DFT results

Within r2SCAN+rVV10, Br₂CdO₂Pb₂ (C2/m) (600 K) is found to have a frequency below which heat is carried (50%) of 33 cm-1 and a frequency below which heat is carried (90%) of 124 cm-1.